Simulation summary

| crystal | space group | system | functional | remark | result |
|---|---|---|---|---|---|
| aqueous-phase rupture of the Si–O linkage in Si(OH)2F-OSiH3, a cluster mimicking SiO2, by OH⁻ in the presence of N(CH3)4⁺ | - | 1 M pre-complexed etchant, +3 explicit H2O, associative route | ωB97M-V/C-PCM//B3LYP-D4 | this method missed its lab check; the change with temperature is unreliable | common logarithm of the transition-state theory (TST) rate per bond per second with 1 molar pre-associated etchant at 80 °C 6.6 |
| gas-phase ion-pair dissociation e⁻ + TaCl3Br2 → TaCl3Br⁺ + Br⁻ + e⁻ | - | - | B2GP-PLYP-D3(BJ)//ωB97X-D3(BJ) | not checked against measurements | thermochemical onset at 0 K 6.80 eV |
| trivalent silicon defect (neighbors: 2 Ge + 1 O) near the interface of Si-lattice-matched strained Si0.75Ge0.25(001) with a HfO2-on-SiO2 dielectric | - | 0.4 Å into the Si0.75Ge0.25 from interface 4, the lower (001) face of Si0.75Ge0.25 against SiO2, total charge -1, reaction: Si-H + H in a bond of the channel → bare Si + H2 | HSE06 | one path at one site in one model; the bonds that change differ from those named; the products have a lower arrangement; this method missed its lab check | energy of the final state relative to the neutral dangling bond alone, H2 in the gas and an electron at the conduction edge of Si0.75Ge0.25 -0.12 eV |
| NCCN* dissociation to 2 CN* on Ir(111) | - | - | RPBE//rev-vdW-DF2 | not checked against measurements | surface reaction energy ΔE, each adsorbate in its own cell -0.33 eV |
| diamond cubic Si | Fd-3m | Cd on Si's site, charge 0, spin 1, about C3v symmetry, nucleus: Si with 3 Si at 2.33 Å and 1 Cd at 2.47 Å, 4.18 Å from the atom with the most spin | DD-PBE0 on HSE06 geometries | the ground state is unsure; rough, as it's sensitive to the k-mesh; the isotropic part lacks core polarization | ²⁹Si a_iso 8.58 MHz; anisotropic part b of the silicon-29 hyperfine interaction (where A∥ = a + 2b) 0.80 MHz |
| amorphous Al2O3 layer contacted on both sides by W(110) | - | O atom (bonded to 3 Al at 1.78 to 1.88 Å; 5.2 Å into the amorphous Al2O3 from the electrode's outer plane) in a stack | r2SCAN | one small model of the interface; the stack has a lower, rebuilt form | ground-state Bader charge of O -1.73 e; number of electrons gained by the core-ionized atom in bands within ~1 eV of E_F 0.00 |
| Lu–Tl pair (neutral atoms, isolated) | - | pair energy minus the sum of the isolated-atom energies, lowest state found | scalar-relativistic Hartree-Fock | not checked against measurements | interaction energy at a separation of 0.45 Å 7623.9 eV; interaction energy at a separation of 0.5 Å 5360.1 eV; interaction energy at a separation of 0.6 Å 2723.3 eV; interaction energy at a separation of 0.7 Å 1501.1 eV; interaction energy at a separation of 0.8 Å 866.9 eV; interaction energy at a separation of 0.9 Å 519.1 eV |
| interstitial N at the metastable form of the coincidence interface of Si-terminated NiSi2(111) with O-terminated α-quartz SiO2(0001) | - | one impurity atom per 0.88 nm², near-coincidence match of 7:4 surface cells, in-plane rotation 19.1°, misfit accommodated by straining SiO2 2.4% and 2.4% | r2SCAN | this method missed its lab check; an idealized interface, with no sites tried inside the SiO2; the partner has distorted; the clean interface may be only metastable; the fracture surfaces are metastable; the conductor would break within itself first; the bare oxygen-rich face may have a lower form | Δ(2γ_int) per solute atom in the Rice-Wang model, solute on the NiSi2 fracture surface (negative = embrittling) -0.19 eV; ΔW_sep (solute on the NiSi2 fracture surface) -0.03 J/m^2 |
| gaseous Cu(OH) | - | name: hydroxocopper | r2SCAN-D4//ωB97X-D3(BJ) | not checked against measurements | ionization energy without geometry relaxation 9.14 eV; first adiabatic ionization energy 9.13 eV; electron affinity at the fixed neutral geometry 1.16 eV; adiabatic EA 1.17 eV; vertical detachment energy (VDE) of the anion 1.28 eV |
| SiF4 on the fluorinated β-Ga2O3(010) surface carrying 2.9 terminal and 8.7 bridging F atoms per nm² | - | non-dissociative adsorption, θ = 0.73 nm⁻² | r2SCAN+rVV10 | the surface is metastable, as it has a lower form | total Bader charge summed over the adsorbate atoms, net of nuclear charge 0.01 e; ΔE_vac on adsorption -0.20 eV |
| amorphous-phase In2O3 | - | H atom (of a hydroxyl; nearest O at 0.972 and 2.46 Å; its O has In at 2.18 Å (which has 5 O), In at 2.20 Å (6 O), In at 2.25 Å (5 O)) at interstitial H (charge +1; as a hydroxyl; nearest metals In at 2.6 Å, In at 2.6 Å, In at 2.7 Å, In at 3.1 Å and In at 3.3 Å) | r2SCAN | such values missed their lab check, which had only other elements; a learned potential made the glass | ²H quadrupole coupling constant C_Q 0.282 MHz; quadrupole asymmetry parameter η 0.05 |
| gaseous TiCpH(OMe)2 | - | - | PBE0-D3(BJ) | - | total dipole moment 2.06 D; energy of the highest-lying occupied molecular orbital -7.20 eV; calculated ε_LUMO − ε_HOMO 6.29 eV; zero-point energy (ZPE) 460.7 kJ mol⁻¹; S° at T = 298 K 454 J/(mol K); harmonic vibrational frequency of the most intense IR band 1204 cm⁻¹ |